compound	space group	case	expt.	theory	remark	result
CrLiMg₆O₈	P4/mmm	-	-	DFT (PBEsol)	-	density 3.766 g cm⁻³; mean NN distance 2.030 angstrom; lattice constant a 4.156 angstrom; lattice parameter c 8.495 angstrom; average Cr-site bond length (6 nearest neighbors) 2.034 angstrom
FeMnO₆P₂	R3	(0001)-plane biaxial strain: -0.5%	-	DFT (PBE)	-	atomic volume 15.5 Å³ per atom
cubic CaTiO3	Pm-3m	-	a = 3.897 Å (cubic perovskite); CaTiO3 (perovskite, Pnma): density 4 g/cm³ (specific gravity)	DFT (PBE)	-	density 3.858 g cm⁻³; mean NN distance 2.102 angstrom; lattice constant a 3.882 angstrom; average Ca-site bond length (12 nearest neighbors) 2.745 angstrom
BN₂Sc	P6̄m2	fixed AlBN₂ cell	-	DFT-LDA	-	D(E) averaged from about 0.2 eV below to about 0.2 eV above EF 0.310 states/eV per atom; average electron speed at the Fermi level 3.219 10⁵ m/s
SbAsN2	-	sheet	-	DFT (PBE)	-	lattice constant a 5.161 angstrom; b-axis length 5.181 angstrom; mean NN distance 1.953 angstrom; thickness d from the bottommost to the topmost atom 2.483 angstrom; shortest As–neighbor distance in the first coordination shell 1.900 angstrom; first-shell As bond distance (max.) 1.948 angstrom
La2Ag4AlGa	R-3m	-	-	DFT (PBEsol)	-	D(E) averaged from about 0.2 eV below to about 0.2 eV above EF 0.401 states/eV per atom
AgPb₂	P6/mmm	-	-	LAK	doubtful: it includes the strain energy of another functional's geometry	formation energy per atom 0.24 eV per atom
C₂Na₂Pd	P3̄m1	(0001)-plane biaxial strain: +2%	-	DFT (PBEsol)	-	lowest optical-branch frequency at the BZ center (negative for an imaginary mode) 82.42 cm-1
YIn2AlN4	Pmm2	-	-	DFT (PBE)	-	formation energy per atom -0.38 eV per atom
SnGeTe2	R3m	-1% biaxial strain in the (0001) plane	-	DFT (PBEsol)	-	lattice constant a 4.252 angstrom; lattice parameter c 43.47 angstrom; density 6.537 g cm⁻³; mean NN distance 2.937 angstrom; shortest Te–neighbor distance in the first coordination shell 2.865 angstrom; first-shell Te bond distance (max.) 3.256 angstrom
CuMoTi	F4̄3m	-	-	r2SCAN meta-GGA	-	atomic volume 17.9 Å³ per atom
AlGaSb₂	P3m1	uniaxially strained by +1% along [11̄00]	-	LAK	-	calculated Eg 0.72 eV
AsGa₆N₃P₂	P3m1	(0001)-plane biaxial strain: -1.2%	-	r2SCAN meta-GGA	-	lattice constant a 3.501 angstrom; lattice parameter c 17.71 angstrom; density 5.277 g cm⁻³; mean NN distance 2.081 angstrom; shortest As–neighbor distance in the first coordination shell 2.323 angstrom; first-shell As bond distance (max.) 2.458 angstrom
Cl₃CsPb	R3m	(0001)-plane biaxial strain: +1%	-	HSE06@PBE	-	calculated Eg 2.46 eV
Mn₃SeTe₂	P3̄m1	-	-	DFT (PBEsol)	-	D(E) averaged from about 0.2 eV below to about 0.2 eV above EF 0.715 states/eV per atom; spin polarization near the Fermi level -39.39 %; maximum site-projected spin moment 3.942 μ_B
AlInPt	F4̄3m	(001) biaxial strain, ε∥ = +3.6%, ε⊥ = 0	-	r2SCAN meta-GGA	-	calculated Eg 0.00 eV